DFT results

We ran rev-vdW-DF2 on Mo(110) with adsorbed MoO₂Cl₂ (remark: this method missed its lab check on binding energies) and found that its harmonic Gibbs free energy of adsorption at 10 Pa and 200 °C is -3.59 eV, its harmonic Gibbs free energy of adsorption at 10 Pa and 300 °C is -3.30 eV and its harmonic Gibbs free energy of adsorption at 10 Pa and 400 °C is -3.02 eV.

When surface-bound CH₃CH₂CH₂CH₃ on silicon-terminated CoSi₂(111) is calculated with r²SCAN+rVV10//rev-vdW-DF2 (remark: the same calculation in rev-vdW-DF2 missed its lab check on binding energies), the harmonic Gibbs free energy of adsorption at 10 Pa and 200 °C is 0.76 eV, the harmonic Gibbs free energy of adsorption at 10 Pa and 300 °C is 0.98 eV and the harmonic Gibbs free energy of adsorption at 10 Pa and 400 °C is 1.20 eV.

We ran r²SCAN+rVV10//rev-vdW-DF2 on Rh(111) with adsorbed H₂O₂ (remark: the same calculation in rev-vdW-DF2 missed its lab check on binding energies; some starts fell apart, so it may be short-lived; the slab's lower magnetic state isn't used) and found that its harmonic Gibbs free energy of adsorption at 10 Pa and 200 °C is 0.31 eV, its harmonic Gibbs free energy of adsorption at 10 Pa and 300 °C is 0.53 eV and its harmonic Gibbs free energy of adsorption at 10 Pa and 400 °C is 0.75 eV.

We ran optB88-vdW//rev-vdW-DF2 on adsorbed CH₃CHCH₂ on the Ni-terminated (100) surface of δ-Ni₂Si (axis convention b < a < c) (remark: the same calculation in rev-vdW-DF2 missed its lab check on binding energies) and found that its harmonic Gibbs free energy of adsorption at 10 Pa and 200 °C is -0.09 eV, its harmonic Gibbs free energy of adsorption at 10 Pa and 300 °C is 0.16 eV and its harmonic Gibbs free energy of adsorption at 10 Pa and 400 °C is 0.42 eV.

When atomic F adsorbed on Si-terminated C54-TiSi2(111) is calculated with optB88-vdW//rev-vdW-DF2 (remark: the same calculation in rev-vdW-DF2 missed its lab check on binding energies), the harmonic Gibbs free energy of adsorption at 10 Pa and 200 °C is -4.01 eV, the harmonic Gibbs free energy of adsorption at 10 Pa and 300 °C is -3.81 eV and the harmonic Gibbs free energy of adsorption at 10 Pa and 400 °C is -3.61 eV.

When W(110) with adsorbed CH₃CCH is calculated with rev-vdW-DF2 (remark: this method missed its lab check on binding energies), the harmonic Gibbs free energy of adsorption at 10 Pa and 200 °C is -3.09 eV, the harmonic Gibbs free energy of adsorption at 10 Pa and 300 °C is -2.82 eV and the harmonic Gibbs free energy of adsorption at 10 Pa and 400 °C is -2.55 eV.

We ran r²SCAN+rVV10//rev-vdW-DF2 on surface-bound N₂ on aluminum-terminated Al₃Ti(110) (remark: the same calculation in rev-vdW-DF2 missed its lab check on binding energies) and found that its harmonic Gibbs free energy of adsorption at 10 Pa and 200 °C is 0.52 eV, its harmonic Gibbs free energy of adsorption at 10 Pa and 300 °C is 0.78 eV and its harmonic Gibbs free energy of adsorption at 10 Pa and 400 °C is 1.03 eV.

We ran optB88-vdW//rev-vdW-DF2 on CO/IrAl(110) with mixed Al/Ir termination (remark: the same calculation in rev-vdW-DF2 missed its lab check on binding energies) and found that its harmonic Gibbs free energy of adsorption at 10 Pa and 200 °C is -0.94 eV, its harmonic Gibbs free energy of adsorption at 10 Pa and 300 °C is -0.70 eV and its harmonic Gibbs free energy of adsorption at 10 Pa and 400 °C is -0.47 eV.

We ran optB88-vdW//rev-vdW-DF2 on Ir(111) with adsorbed SiCl₄ (remark: the same calculation in rev-vdW-DF2 missed its lab check on binding energies) and found that its harmonic Gibbs free energy of adsorption at 10 Pa and 200 °C is 0.58 eV, its harmonic Gibbs free energy of adsorption at 10 Pa and 300 °C is 0.81 eV and its harmonic Gibbs free energy of adsorption at 10 Pa and 400 °C is 1.03 eV.

We ran r²SCAN+rVV10//rev-vdW-DF2 on surface-bound cyclo-CH₂CH₂CH₂CH₂CH₂ on Si-terminated, (210)-oriented TiSi (unit cell with b < c < a) (remark: the same calculation in rev-vdW-DF2 missed its lab check on binding energies) and found that its harmonic Gibbs free energy of adsorption at 10 Pa and 200 °C is 0.60 eV, its harmonic Gibbs free energy of adsorption at 10 Pa and 300 °C is 0.83 eV and its harmonic Gibbs free energy of adsorption at 10 Pa and 400 °C is 1.07 eV.

We ran rev-vdW-DF2 on Al(C2H5)2Cl adsorbed on Al/Sc-terminated Al3Sc(111) (remark: this method missed its lab check on binding energies) and found that its harmonic Gibbs free energy of adsorption at 10 Pa and 200 °C is -0.35 eV, its harmonic Gibbs free energy of adsorption at 10 Pa and 300 °C is -0.08 eV and its harmonic Gibbs free energy of adsorption at 10 Pa and 400 °C is 0.20 eV.

When cyclo[CH₂CH₂CH₂CH₂CHCH](ads) on RuAl(100), Al-terminated is calculated with r²SCAN+rVV10//rev-vdW-DF2 (remark: the same calculation in rev-vdW-DF2 missed its lab check on binding energies), the harmonic Gibbs free energy of adsorption at 10 Pa and 200 °C is 0.60 eV, the harmonic Gibbs free energy of adsorption at 10 Pa and 300 °C is 0.87 eV and the harmonic Gibbs free energy of adsorption at 10 Pa and 400 °C is 1.14 eV.